P63mc phase of GaN incorporating 2.7×10²¹ Mg atoms per cm³ in place of 6.25% of its Ga atoms, periodic dopants in charge state q = 0, undoped lattice parameters from r2SCAN, w/o SOC by DFT (r2SCAN) (remark: not checked against measurements; the mass is rough, as the band is strongly mixed) -> band velocity renormalization v/v_undoped at the Fermi surface (corrected for Brillouin-zone folding) 0.79
hexagonal 2H-WS2 (P63/mmc) with S sites 2.08% occupied by P (7.7×10²⁰ dopants/cm³), bulk layered material, ordered neutral dopants, lattice constants fixed at pristine r2SCAN+rVV10 values, SOC neglected by r2SCAN on r2SCAN+rVV10 geometries (remark: not checked against measurements) -> band velocity renormalization v/v_undoped at the Fermi surface (corrected for Brillouin-zone folding) 0.96, unfolded spectral weight at the Fermi wave vector kF 84 %, P-projected weight of the band at EF 6.1 %, projected weight of the undoped band on the atom to be replaced, at the Fermi surface 0.7 %
4H-SiC (P63mc) with a substitutional Al concentration of 1.3×10²¹/cm³ (2.78% of Si lattice sites), dopants: neutral and periodic, site: hexagonal, neighbors: 4 C, lattice: undoped r2SCAN, site symmetry: 3m, SOC: off by HSE06 on r2SCAN geometries (remark: not checked against measurements; another form is close in energy, and other methods may prefer it) -> band velocity renormalization v/v_undoped at the Fermi surface (corrected for Brillouin-zone folding) 0.98, unfolded spectral weight at the Fermi wave vector kF 79 %, Al-projected weight of the band at EF 3.5 %, projected weight of the undoped band on the atom to be replaced, at the Fermi surface 0.7 %
Si-doped GaN (P63mc, 1.39% of Ga sites substituted, 6.1×10²⁰ cm⁻³), periodic dopants in charge state q = 0, undoped lattice parameters from r2SCAN, w/o SOC by TASK on r2SCAN geometries (remark: not checked against measurements) -> band velocity renormalization v/v_undoped at the Fermi surface (corrected for Brillouin-zone folding) 1, unfolded spectral weight at the Fermi wave vector kF 99 %, Si-projected weight of the band at EF 0.3 %, projected weight of the undoped band on the atom to be replaced, at the Fermi surface 0.5 %
4H-SiC (P63mc) with a substitutional Ga concentration of 1.0×10²¹/cm³ (2.08% of C lattice sites), dopants: neutral and periodic, site: hexagonal, neighbors: 4 Si, lattice: undoped r2SCAN, site symmetry: 3m, SOC: off by DFT (r2SCAN) (remark: not checked against measurements; another form is close in energy, and other methods may prefer it) -> band velocity relative to the undoped band's (corrected for the array's band folding, valence band, at the level that one hole per dopant would reach) 0.77, retained unfolding weight (valence band, at the level for 1 hole per dopant) 72 %, share of the band on Ga (valence band, at the level that one hole per dopant would reach) 1.2 %, share of the band on the replaced atom before doping (valence band, at the level that one hole per dopant would reach) 1.6 %
β-Ga2O3 (C2/m) with substitutional Zr_Ga at a concentration of 3.2×10²¹ cm⁻³ (8.33% of Ga sites), r2SCAN cell dimensions of the dopant-free crystal, periodic neutral dopants on 6-coordinate sites with O ligands, spin-orbit effects excluded by DFT (r2SCAN) (remark: not checked against measurements; the mass is rough, as the band is strongly mixed) -> band velocity renormalization v/v_undoped at the Fermi surface (corrected for Brillouin-zone folding) 0.79
SnO2 (P42/mnm) with H on 1.04% of the O sites (5.7×10²⁰ cm⁻³), periodic array of neutral dopants, at the undoped r2SCAN lattice, no spin-orbit coupling by TASK on r2SCAN geometries (remark: not checked against measurements) -> band velocity renormalization v/v_undoped at the Fermi surface (corrected for Brillouin-zone folding) 0.88, unfolded spectral weight at the Fermi wave vector kF 91 %, H-projected weight of the band at EF 0.4 %, projected weight of the undoped band on the atom to be replaced, at the Fermi surface 0.5 %
InGaZnO4 in the R3m structure with 11.1% Tl occupancy of the In positions (dopant density 1.4×10²¹ cm⁻³), crystal with separate Ga and Zn layers, neutral dopants in a periodic supercell, undoped r2SCAN lattice parameters, without SOC by DFT (r2SCAN) (remark: not checked against measurements) -> CB velocity ratio (doped/undoped, corrected for zone folding, at the EF expected for 1 e⁻ per dopant) 0.93, Bloch character of the unfolded conduction band at the filling level for one electron per dopant atom 85 %, Tl character of the CB (at EF for 1 e⁻ per dopant) 15 %, contribution of the replaced host atom to the conduction band before doping, at the Fermi level for one electron per dopant 3.0 %
InGaZnO4 in the R3m structure with 11.1% W occupancy of the Zn positions (dopant density 1.4×10²¹ cm⁻³), layered Ga/Zn ordering, periodically repeated neutral impurities of Cs symmetry, r2SCAN lattice of the pure host crystal, spin-orbit coupling not included by LAK on r2SCAN geometries (remark: not checked against measurements) -> band velocity renormalization v/v_undoped at the Fermi surface (corrected for Brillouin-zone folding) 1, unfolded spectral weight at the Fermi wave vector kF 96 %, W-projected weight of the band at EF 1.7 %, projected weight of the undoped band on the atom to be replaced, at the Fermi surface 1.2 %
R3m-structured InGaZnO4 with 7.7×10²⁰ Al atoms per cubic centimeter in place of 6.25% of its Zn atoms, crystal with separate Ga and Zn layers, neutral dopants in a periodic supercell, undoped r2SCAN lattice parameters, without SOC by TASK on r2SCAN geometries (remark: not checked against measurements) -> band velocity renormalization v/v_undoped at the Fermi surface (corrected for Brillouin-zone folding) 1, unfolded spectral weight at the Fermi wave vector kF 99 %, Al-projected weight of the band at EF 0.2 %, projected weight of the undoped band on the atom to be replaced, at the Fermi surface 0.5 %
c-Si (Fd-3m) at a substitutional Pb doping level of 7.7×10²⁰ cm⁻³ (atomic fraction 1.56%), periodic dopants in charge state q = 0, undoped lattice parameters from r2SCAN, w/o SOC by HSE06 on r2SCAN geometries (remark: not checked against measurements) -> CB velocity ratio (doped/undoped, corrected for zone folding, at the EF expected for 1 e⁻ per dopant) 1, Bloch character of the unfolded conduction band at the filling level for one electron per dopant atom 94 %, Pb character of the CB (at EF for 1 e⁻ per dopant) 2.8 %, contribution of the replaced host atom to the conduction band before doping, at the Fermi level for one electron per dopant 1.6 %
1.5×10²¹ cm⁻³ C-doped Si3Ge (P-4m2 host, Ge-site dopant fraction 12.5%), non-SOC calculation, ordered alloy host at its undoped r2SCAN lattice constants, periodic neutral impurity array by LAK on r2SCAN geometries (remark: not checked against measurements) -> CB velocity ratio (doped/undoped, corrected for zone folding, at the EF expected for 1 e⁻ per dopant) 0.95, Bloch character of the unfolded conduction band at the filling level for one electron per dopant atom 87 %, C character of the CB (at EF for 1 e⁻ per dopant) 4.4 %, contribution of the replaced host atom to the conduction band before doping, at the Fermi level for one electron per dopant 4.4 %
Si3Ge (P-4m2) with Bi on 12.5% of the Ge sites (1.5×10²¹ cm⁻³), ordered alloy, periodic array of neutral dopants, at the undoped r2SCAN lattice, no spin-orbit coupling by LAK on r2SCAN geometries (remark: not checked against measurements) -> band velocity renormalization v/v_undoped at the Fermi surface (corrected for Brillouin-zone folding) 1.04, unfolded spectral weight at the Fermi wave vector kF 87 %, Bi-projected weight of the band at EF 11 %, projected weight of the undoped band on the atom to be replaced, at the Fermi surface 4.4 %
c-Si (Fd-3m) at a substitutional Ge doping level of 7.7×10²⁰ cm⁻³ (atomic fraction 1.56%), periodic dopants in charge state q = 0, undoped lattice parameters from r2SCAN, w/o SOC by TASK on r2SCAN geometries (remark: not checked against measurements) -> CB velocity ratio (doped/undoped, corrected for zone folding, at the EF expected for 1 e⁻ per dopant) 1, Bloch character of the unfolded conduction band at the filling level for one electron per dopant atom 98 %, Ge character of the CB (at EF for 1 e⁻ per dopant) 2.0 %, contribution of the replaced host atom to the conduction band before doping, at the Fermi level for one electron per dopant 1.6 %
β-Ga2O3 (C2/m) with substitutional Sn_Ga at a concentration of 3.2×10²¹ cm⁻³ (8.33% of Ga sites), r2SCAN cell dimensions of the dopant-free crystal, periodic neutral dopants on 6-coordinate sites with O ligands, local point group m, spin-orbit effects excluded by HSE06 on r2SCAN geometries (remark: not checked against measurements) -> band velocity renormalization v/v_undoped at the Fermi surface (corrected for Brillouin-zone folding) 1.02, unfolded spectral weight at the Fermi wave vector kF 88 %, Sn-projected weight of the band at EF 15 %, projected weight of the undoped band on the atom to be replaced, at the Fermi surface 4.1 %
4H-SiC (P63mc) doped with 7.6×10²⁰ cm⁻³ Bi (1.56% of the Si sublattice), ordered array of neutral impurities on quasi-cubic (k) sites, 4 nearest-neighbor C, pure host's r2SCAN lattice, local symmetry 3m, spin-orbit coupling neglected by LAK on r2SCAN geometries (remark: not checked against measurements; another form is close in energy, and other methods may prefer it) -> CB velocity ratio (doped/undoped, corrected for zone folding, at the EF expected for 1 e⁻ per dopant) 0.98, Bloch character of the unfolded conduction band at the filling level for one electron per dopant atom 88 %, Bi character of the CB (at EF for 1 e⁻ per dopant) 4.0 %, contribution of the replaced host atom to the conduction band before doping, at the Fermi level for one electron per dopant 1.0 %